Calculated properties

Calculations on the band of the antisymmetric C-H stretch of CH3 bonded to N (the higher in wavenumber of 2 such; 3 modes per cell) at the reacting site after the step Si-H* + HfCp(NMe2)3 → Si-Hf(C5H5)(NMe2)2* + HNMe2 on H-saturated Si(100)-2×1 (two H per dimer, one on each Si) (1.2 nm² cell) with rev-vdW-DF2 (remark: not checked against measurements; the product may have lower forms) yield an infrared intensity (per cell, field normal to the surface) of 4.3 km/mol.
With rev-vdW-DF2, we obtain for the band of the antisymmetric Si-Cl stretch of Cl bonded to Si (one mode per cell) at the reacting site before the step O-SiHCl2* + H2O → O-SiHCl(OH)* + HCl (earlier: SiHCl3 binds at O-H and loses Cl as HCl) on amorphous SiO2 with 4.1 OH per nm² (1.5 nm² cell) (remark: not checked against measurements; one small patch, and a learned potential made the glass; less sure, as it couples to atoms that were held) an infrared intensity (per cell, field normal to the surface) of 36 km/mol.
Calculations on the band of the bend of NH bonded to two Si (mixed with the antisymmetric Si-N stretch of NH bonded to two Si; 6 modes per cell) on (10-10)-oriented β-Si3N4 with 4.5 NH2 and 4.5 NH surface species per nm² (1.3 nm² cell) with GGA-PBEsol (remark: not checked against measurements) yield an infrared intensity (per cell, field normal to the surface) of 2.0 km/mol.